Task: estimate the DFT (r2SCAN) result for Ca2PtAlO6 (P21/c).
Answer: mean phonon frequency 363 cm-1, Debye temperature of the mean phonon frequency 696 K, widest phonon gap 80 cm-1, zero point energy 67.5 meV/atom and isochoric specific heat at 298 K 0.478 J/(g K)

Q: What does DFT (r2SCAN) give for Ho(CH3ON)2(HCO2)3 (C2)?
A: The mean phonon frequency (N) is 643 cm-1, the mean phonon frequency (H) is 1668 cm-1, the mean phonon frequency (Ho) is 132 cm-1, the mean phonon frequency (C) is 910 cm-1 and the mean phonon frequency (O) is 475 cm-1.

Task: estimate the DFT (r2SCAN) result for SrZnSn (P63/mmc).
Answer: mean phonon frequency 111 cm-1, Debye temperature of the mean phonon frequency 212 K, widest phonon gap 18 cm-1, zero point energy 20.6 meV/atom and isochoric specific heat at 298 K 0.268 J/(g K)

Task: estimate the DFT (r2SCAN) result for DyAsSe (Pnma).
Answer: mean phonon frequency (Dy) 108 cm-1, mean phonon frequency (As) 145 cm-1 and mean phonon frequency (Se) 155 cm-1

Task: estimate the r²SCAN+U result for MgMnF6 (R-3).
Answer: mean phonon frequency (Mg) 326 cm-1, mean phonon frequency (Mn) 394 cm-1 and mean phonon frequency (F) 333 cm-1

Q: What does r²SCAN+U give for Zn2FeSbO6 (R3)?
A: The mean phonon frequency (Zn) is 175 cm-1, the mean phonon frequency (Fe) is 242 cm-1, the mean phonon frequency (Sb) is 239 cm-1 and the mean phonon frequency (O) is 446 cm-1.

Task: estimate the DFT (r2SCAN) result for BaI2·2H2O (C2/c).
Answer: mean phonon frequency (Ba) 72 cm-1, mean phonon frequency (O) 365 cm-1, mean phonon frequency (H) 1633 cm-1 and mean phonon frequency (I) 63 cm-1

Q: What does DFT (r2SCAN) give for Li4Ga3Si3O12Br (P-43n)?
A: The mean phonon frequency (Li) is 354 cm-1, the mean phonon frequency (Ga) is 256 cm-1, the mean phonon frequency (Si) is 594 cm-1, the mean phonon frequency (O) is 515 cm-1 and the mean phonon frequency (Br) is 76 cm-1.

Q: What does DFT (r2SCAN) give for KCa(NH2)3 (P21/c)?
A: The mean phonon frequency (K) is 101 cm-1, the mean phonon frequency (Ca) is 206 cm-1, the mean phonon frequency (N) is 406 cm-1 and the mean phonon frequency (H) is 1547 cm-1.

Q: What does DFT (r2SCAN) give for pyrochlore calcium pyroantimonate?
A: The mean phonon frequency (Ca) is 214 cm-1, the mean phonon frequency (Sb) is 249 cm-1 and the mean phonon frequency (O) is 453 cm-1.

Task: estimate the DFT (r2SCAN) result for gamma-trizinc diphosphate.
Answer: mean phonon frequency (Zn) 174 cm-1, mean phonon frequency (P) 642 cm-1 and mean phonon frequency (O) 512 cm-1

Q: What does r²SCAN+rVV10 give for CsAuPSeS2 (C2/m)?
A: The mean phonon frequency (Cs) is 61 cm-1, the mean phonon frequency (Au) is 76 cm-1, the mean phonon frequency (P) is 393 cm-1, the mean phonon frequency (Se) is 121 cm-1 and the mean phonon frequency (S) is 267 cm-1.